{"compound": "Rh-In-Sn compound Rh2In2Sn", "system": "(10-10)-cut slab, ~8 Å thick, indexed on the ordered crystal's axes, outermost In replaced by Pb", "method": "DFT-r2SCAN", "density of states N(E) averaged over approximately EF ± 0.2 eV [states/eV per atom]": 0.472}
{"compound": "Sc-Ru-Zn-Ga compound Sc4Ru2ZnGa", "space_group": "R-3m", "system": "(11-20) facet, 6.9 Å slab", "method": "DFT-r2SCAN", "average nearest-neighbor distance [Å]": 2.741, "vertical distance between the film's topmost and bottommost nuclei [Å]": 4.704, "minimum distance between any two atoms [Å]": 2.608}